DFT results

the surface reaction CH<sub>3</sub>CH<sub>2</sub>OH* + Cl* ⟶ CH<sub>3</sub>CH<sub>2</sub>O* + HCl* on the Mo(110) slab was studied in rev-vdW-DF2 (remark: not checked against measurements), where its energy change of the surface reaction, each species adsorbed on its own equals 0.88 eV.
Within RPBE//rev-vdW-DF2, the surface reaction CH<sub>2</sub>C(C)CH* + O* ⟶ CH<sub>2</sub>C(C)C* + OH* on the Ru(10-15) slab (remark: not checked against measurements) is found to have an energy change of the surface reaction, each species adsorbed on its own of 0.34 eV.